Computed values

LiLuNiGe (F-43m), lithium-site magnesium (Mg_{Li}), 1 in 8; LDA (remark: doubtful); net spin magnetization integrated over the cell: 0.000 Bohr magnetons; largest local spin magnetic moment μ_spin: 0.000 Bohr magnetons
reidite (ZrSiO4) (I41/a), La substituting for Zr, 1 in 4; r2SCAN+D3(BJ); net spin magnetization integrated over the cell: 1 Bohr magnetons; largest local spin magnetic moment μ_spin: 0.204 Bohr magnetons
Ti3ZnAl (Cmcm), (110) facet, 7.6 Å film; HSE06; theoretical E_gap: 0.00 eV
Ti3Se (I-4); LDA; density of states within about 0.4 eV of the Fermi energy: 0.921 states/eV per atom
Pb2Sn2Te3Se (Cm); rev-vdW-DF2; formation energy per atom: -0.35 eV per atom
BaIr2Ga9 (P6/mmm), Pt substituting for Ir, 1 in 4; HSE06 (remark: doubtful: it includes the strain energy of another functional's geometry); substitution energy: 0.30 eV
Ga5Al3N6As2 (P3m1), arsenic-site sulfur (S_{As}) (next to 4 Ga), 1 in 6; MS1; density of states within about 0.4 eV of the Fermi energy: 0.075 states/eV per atom
Ni2In3 (P-3m1), nickel-site rhenium (Re_{Ni}), 1 in 12; PBEsol (remark: doubtful); substitution energy: 2.29 eV
Rh2PdZn3 (P4/mmm); PET-MAD-S 1.6 (machine-learned potential); elastic constant C44: 89.47 GPa; ν_H: 0.313; longitudinal sound velocity v_l (polycrystalline): 4.864 km/s; transverse acoustic velocity v_T in polycrystalline form: 2.536 km/s; θ_D^el: 354.8 K
YScGa (P4/nmm), (100) facet, 10.6 Å film; r2SCAN; vacuum work function: 2.97 eV
In7AlP8 (Fmm2), neutral indium vacancy (V_{In}) (site 2 of 3), 32-atom cell, from the pure elements; r2SCAN+D4 (remark: doubtful); formation energy: 4.84 eV
SrAl4O7 (C2/c), H substituting for O (site 1 of 4), 1 in 28; SevenNet-0 (machine-learned potential); substitution energy: 5.00 eV
Zr4NbC4, (001) film, about 9 Å thick (on the ordered crystal's own axes); PBEsol; cell length a: 7.271 angstrom; average nearest-neighbour interatomic distance: 2.210 angstrom; height difference Δz between the highest and lowest atoms: 7.036 angstrom
RhSn4 (P4/nbm), (100) facet, 12.6 Å film; r2SCAN; density of states within about 0.2 eV of the Fermi energy: 0.468 states/eV per atom
NaNiSO4F (C2/c); PBEsol+DMFT (remark: not the ground state); maximum long-time d-shell magnetic moment in the paramagnetic phase: 1.900 Bohr magnetons; max. d-shell μ_inst: 1.926 Bohr magnetons
B2 ruthenium monosilicide, silicon-site niobium (Nb_{Si}), 1 in 16; PBEsol (remark: doubtful); substitution energy: 1.38 eV